The reaction O-BBr2* + H2O → O-BBr(OH)* + HBr (co-reactant's ligand exchange; following O-H* + BBr3 → O-BBr2* + HBr; the grafted B is bonded to one O of the surface) on α-cristobalite SiO2(101) with 4.9 single silanols per nm² (1.63 nm² cell) was studied in r2SCAN+rVV10, where its ZPVE correction to ΔE‡ referenced to the adsorbed reactants equals -0.11 eV, its zero-point vibrational energy (ZPVE) correction to the transition state energy with respect to the isolated reactants equals 0.05 eV, its zero-point correction to the adsorption energy of the unreacted molecule equals 0.16 eV and its zero-point energy correction to the reaction energy (separated reactants to separated products) equals -0.01 eV.
Within r2SCAN+rVV10, the reaction H2O(g) → OH* + H* (dissociative adsorption; OH goes to the Ga atom and H to the P atom) at two bonded surface atoms (bare Ga and bare P) on pristine GaP(110) (A_cell = 1.25 nm²) is found to have a ZPVE correction to ΔE‡ referenced to the adsorbed reactants of -0.16 eV, a zero-point vibrational energy (ZPVE) correction to the transition state energy with respect to the isolated reactants of -0.06 eV, a zero-point correction to the adsorption energy of the unreacted molecule of 0.10 eV and a ZPE correction to the reaction energy, separated reactants to product of 0.00 eV.
Within r2SCAN+rVV10, the reaction H* + H* → H2(g) (recombinative desorption) at two bonded surface atoms (In-H and As-H) on otherwise clean InAs(110) (1.57 nm² cell) is found to have a zero-point correction to the activation barrier of -0.07 eV and a zero-point vibrational energy (ZPVE) correction to the reaction energy for forming the separated products of -0.09 eV.
Within r2SCAN+rVV10, the reaction O-ZrCl3* + H2O → O-ZrCl2(OH)* + HCl (co-reactant's ligand exchange; following O-H* + ZrCl4 → O-ZrCl3* + HCl; the grafted Zr is bonded to two O and one OH of the surface) on hydroxylated monoclinic HfO2(-111), with 2.3 terminal OH and 2.3 bridging OH per nm² (A_cell = 1.31 nm²) is found to have a ZPVE correction to ΔE‡ referenced to the adsorbed reactants of -0.15 eV, a zero-point vibrational energy (ZPVE) correction to the transition state energy with respect to the isolated reactants of -0.04 eV, a zero-point correction to the adsorption energy of the unreacted molecule of 0.11 eV and a zero-point energy correction to the reaction energy (separated reactants to separated products) of -0.09 eV.
The etch step (*Si)3SiCl + H2O(g) → (*Si)2SiCl(OH) + *SiH (H2O breaking the Si-Si back bond) on slab of Si(111) whose top-layer atoms are each capped with one Cl (A_cell = 1.15 nm²) was studied in r2SCAN+rVV10, where its barrier ZPE correction (referenced to the adsorbed initial state) equals -0.08 eV, its zero-point correction to the barrier measured from the separated reactants equals -0.06 eV, its ΔZPE for reactant adsorption equals 0.02 eV and its zero-point energy correction to the reaction energy relative to the separated reactants equals 0.02 eV.
The reaction CBr4(g) → CBr3* + Br* (dissociative adsorption; CBr3 goes to the In atom and Br to the N atom) at two bonded surface atoms (bare In and bare N) on clean (10-10) surface of InN (in-plane supercell area 1.61 nm²) was studied in r2SCAN+rVV10, where its zero-point vibrational contribution to the activation energy out of the adsorbed precursor state equals -0.03 eV, its difference in zero-point energy between the transition state and the separated reactants equals -0.03 eV, its zero-point correction to E_ads before reaction equals 0.01 eV and its ZPE correction to the reaction energy, separated reactants → product equals 0.00 eV.
Within r2SCAN+rVV10, the reaction BCl* → B* + Cl* (decomposition of an adsorbed fragment; the group's Cl moves to a surface Ge atom that is bonded to its site) bridging neighbouring atoms of two dimers in one row (Ge and Ge) on otherwise clean Ge(001)-2×1 (2.56 nm² cell) (remark: the reference surface relaxed to a lower form; the surface rearranged as it relaxed) is found to have a zero-point correction to the activation barrier of -0.03 eV and a ZPE correction to the reaction energy of -0.01 eV.
Within r2SCAN+rVV10, the reaction H(g) + CH3* → CH2* + H2(g) (abstraction by a radical) at a surface Si atom on otherwise H-terminated 4H-SiC(0001) (neighbouring Si capped by H, 0.98 nm² simulation cell) is found to have a zero-point vibrational contribution to the activation energy out of the adsorbed precursor state of -0.07 eV, a difference in zero-point energy between the transition state and the separated reactants of -0.04 eV and a zero-point correction to E_ads before reaction of 0.03 eV.